Calculated properties

AuPtK5O2 (space group #123) by DFT-r2SCAN => enthalpy of formation -0.86 eV atom⁻¹
IrNiRh4Zr2 (space group #65) by MS0 (remark: doubtful: it includes the strain energy of another functional's geometry) => enthalpy of formation -0.71 eV atom⁻¹
MgSr4Se5 (space group #139) by MACE-MPA-0 (machine-learned potential) => enthalpy of formation -1.85 eV atom⁻¹
ZnAuPtNi (space group #123), ferromagnetic by AM05 (remark: doubtful: it includes the strain energy of another functional's geometry) => enthalpy of formation -0.22 eV atom⁻¹
TaAlMg2O6 (space group #146) by MACE-MPA-0 (machine-learned potential) => enthalpy of formation -3.01 eV atom⁻¹
ZrMg2GeO6 (space group #146) by AM05 => enthalpy of formation -2.56 eV atom⁻¹
Mo3Ga2 (space group P4/mbm) by rev-vdW-DF2 (remark: doubtful: it includes the strain energy of another functional's geometry) => enthalpy of formation 0.07 eV atom⁻¹
MgCdHg2Se4 (space group R3m) by DFT-r2SCAN => enthalpy of formation -0.67 eV atom⁻¹
ZnCd4Se2Te3 (space group Cm) by DFT-r2SCAN => enthalpy of formation -0.62 eV atom⁻¹
SnZnCdSe4 (space group #82) by DFT-PBEsol => enthalpy of formation -0.48 eV atom⁻¹
Sc2CF2 (space group #166) by vdW-DF-cx (remark: doubtful: it includes the strain energy of another functional's geometry) => enthalpy of formation -2.64 eV atom⁻¹
Sn2TiS6 (space group #162) by rev-vdW-DF2 => enthalpy of formation -0.75 eV atom⁻¹
Ti2SiWC4 (space group #156) by DFT-PBEsol => enthalpy of formation 0.07 eV atom⁻¹
PbMoO4 (space group I41/amd) by DFT-HSE06 => enthalpy of formation -1.81 eV atom⁻¹; vs experimental value: PbMoO4 (wulfenite, I41/a): formation enthalpy = -1051.9 kJ/mol (298.15 K)
Ni4HfScSi2 (space group #38) by SevenNet-0 (machine-learned potential) => enthalpy of formation -0.74 eV atom⁻¹
CuLiMgGeSTe3 (space group #1) by rSCAN (remark: doubtful: it includes the strain energy of another functional's geometry) => enthalpy of formation -0.62 eV atom⁻¹
K2CdCl4 (space group C2/m) by DFT (LDA) (remark: doubtful: it includes the strain energy of another functional's geometry) => enthalpy of formation -1.77 eV atom⁻¹
HgS (space group P63/mmc) by RPA@r2SCAN (remark: doubtful: it includes the strain energy of another functional's geometry) => enthalpy of formation -0.15 eV atom⁻¹; vs experimental value: HgS (red, P3121): formation enthalpy = -57.7 kJ/mol, or -0.299 eV/atom (298 K)
BiAgNa2S4 (space group #112), P-4-type order, 67% pairs of dissimilar atoms by DFT-PBEsol => enthalpy of formation -0.39 eV atom⁻¹
chromium(II) sulfide (CrS) (space group #194) by DFT-HSE06 (remark: not the ground state) => enthalpy of formation -0.85 eV atom⁻¹; vs experimental value: CrS (phase not stated): formation enthalpy = -155.7 kJ/mol (298 K)
ordered ZnSiP0.5SbAs0.5 (space group #1), P1-type order, 50% pairs of dissimilar atoms by PET-MAD-S 1.6 (machine-learned potential) => enthalpy of formation -0.13 eV atom⁻¹
Au4AgSc5 (space group #123) by SCAN+rVV10 => enthalpy of formation -0.94 eV atom⁻¹
Sn3Cd3S4Se2 (space group #12) by PBEsol+D3 => enthalpy of formation -0.66 eV atom⁻¹
NbCa2O4 (space group #139) by WC (remark: doubtful: it includes the strain energy of another functional's geometry) => enthalpy of formation -2.85 eV atom⁻¹